Formula & Space group & Case & Method & EA [eV] \\
\hline
InGa4AlSb6(010) & Cm, monoclinic & 19.6 Å slab & HSE & 3.68 \\